DFT results

the gas-phase reaction Co(dmap)3 + H2O → Co(OH)(dmap)2 + Hdmap, dmap: 1-dimethylamino-2-propoxo; ωB97M(2)//PBE0-D3(BJ) (remark: not checked against measurements; a ground state's spin is unsure; the barrier from the reactants' complex may be much higher); one-step activation enthalpy at 298 K relative to the separated reactants 31.9 kJ mol⁻¹
Cu(111) with an adatom, added Cu atom (originally bonded to 3 Cu) carrying 1 hfac, 1.37 nm² cell; r²SCAN+rVV10; Bader atomic charge of Cu 0.46 e; total Bader charge of the ligands -0.80 e; displacement of the Cu atom away from the surface 0.01 angstrom; smallest bond length linking the copper atom to the surface 2.37 angstrom; remaining back-bond count of the Cu atom to the surface 3
Ir (Fm-3m), free-standing 0.97 nm diameter [110] nanowire, 14 atoms per repeat, 300 K, current along the wire; PBEsol on rescaled r²SCAN geometries (remark: not checked against measurements; functionals differ widely on its moments); ballistic Landauer conductance at μ − E_F = -0.2 eV 15.9 G₀; ballistic Landauer conductance at μ − E_F = -0.1 eV 17.6 G₀; ballistic Landauer conductance at μ − E_F = +0.1 eV 18.5 G₀; ballistic Landauer conductance at μ − E_F = +0.2 eV 15.2 G₀
RuO3 on Ru(0001) with 9.8 preadsorbed O atoms per nm², periodic surface cell of 1.02 square nanometres; rev-vdW-DF2; net atoms-in-molecules (AIM) charge of the adsorbate -0.92 e; change in surface work function after adsorption -0.12 eV; upper end of the adsorbate's harmonic vibrational spectrum 726 cm^-1
one Fe atom on free-standing single-layer h-BN with an SW (55-77) defect, binding site reached from above the sheet; r²SCAN+rVV10 (remark: this method missed its lab check; the atom heals the defect); z coordinate relative to the sheet's mid-plane 1.87 angstrom
amorphous InZnO_x (In/Zn = 1/2), O atom (neighbours Zn at 1.92 Å (which has 5 O), In at 2.09 Å (6 O), In at 2.14 Å (5 O), Zn at 2.14 Å (5 O); 2.5 Å from the defect) at interstitial H (charge 0; as H on metal; nearest metals Zn at 1.7 Å, In at 2.2 Å, Zn at 2.3 Å, Zn at 2.7 Å and In at 3.2 Å); HSE06 on r²SCAN geometries (remark: a learned potential made the glass; the structure isn't a minimum in HSE06; this form is never the stable one in HSE06); site-projected s spin magnetisation (PAW sphere) 0.002 electrons; α minus β p-electron population in the atom's PAW sphere 0.076 electrons
surface-hydroxylated (0001) α-Al2O3 (areal density of bridging OH = 15.3 nm⁻²), Hf atom (in Br3Hf; bonded to 3 Br, and to 3 O of the surface) of the adsorbed product of the step O-H* + HfBr4 → O-HfBr3* + HBr, coverage 0.73 × 10¹⁴ cm⁻²; r²SCAN on r²SCAN+rVV10 geometries (remark: the product may have lower forms); atoms-in-molecules (AIM) charge on Hf in the ground state 2.46 e; Bader charge of Hf with the core hole (hole charge included) 2.45 e; ΔN_Bader of the adsorbate (core-hole state minus ground state, overestimates charge transfer) 0.38
SiMeCl3 adsorbed on bare RuAl(110), coverage 1.00 per nm², intact; r²SCAN+rVV10 (remark: at best metastable, as a reacted form is lower in r2SCAN+rVV10); length of the shortest adsorbate-to-surface Cl-Ru bond 2.61 angstrom; largest Si-Cl bond length change upon adsorption 0.027 angstrom; largest Si-C bond length change upon adsorption -0.006 angstrom; largest C-H bond length change upon adsorption 0.004 angstrom
GaN, Si(Ga)-Va(N) complex, total magnetic moment 1 μB for q = +3 and 0 μB for q = +2, metastable configuration at q = +2; DD-r²SCAN (remark: one charge is never the lowest (negative U); the pair isn't bound at some charges; such values missed their lab check); PL FWHM (0 K, electron capture, initial charge +3) 0.42 eV
tetragonal (P42/nmc) HfO2 with Mg on 3.12% of the cation sites and compensating vacancies on 1.56% of the O sites, clamped to the polar phase's (111) plane at -3% biaxial strain, in its own lowest orientation, one quasi-random Hf31MgO63 cell; DFT (LDA) (remark: the same calculation in r2SCAN+rVV10 missed its lab check; the tetragonal cell is distorted, and is tetragonal only on average); direction-averaged clamped-strain static permittivity 18.6; zero-frequency out-of-plane permittivity, strain-clamped, with the fourfold axis roughly 55° from the film normal 15.5; lowest eigenvalue of the clamped static dielectric tensor 15.2; middle eigenvalue of the static dielectric tensor at fixed strain 18.0; maximum principal value of the clamped static dielectric tensor (constant strain) 22.7
amorphous GaZnO_x (Ga/Zn = 1/1), Ga atom (neighbours O at 1.81, 1.81, 1.86 and 1.92 Å; nearest metal Zn at 2.95 Å; 4.54 Å from the defect) at an O vacancy (charge +1; the missing O was bonded to 2 Ga and 1 Zn; nearest metals Ga at 1.7 Å, Ga at 1.9 Å, Zn at 2.6 Å, Zn at 2.8 Å and Ga at 3.3 Å); DFT (r2SCAN) (remark: a learned potential made the glass; it may ionize in a larger cell; this form is never the stable one in HSE06); site-projected s spin magnetisation (PAW sphere) 0.005 electrons; α minus β p-electron population in the atom's PAW sphere 0.005 electrons; d contribution to the atomic spin moment inside the PAW sphere 0.001 electrons
MoOCl2 on Mo(110) with 6.2 preadsorbed O atoms per nm², periodic surface cell of 1.12 square nanometres; r²SCAN+rVV10//rev-vdW-DF2 (remark: the same calculation in rev-vdW-DF2 missed its lab check on clean surfaces; the layer rearranges into a higher form than its reference, and a lower one may exist; an adsorbed state may be short-lived); adsorption energy E_ads (negative = bound) -4.06 eV; ΔE_ads relative to the clean surface (positive = weaker adsorption) 1.19 eV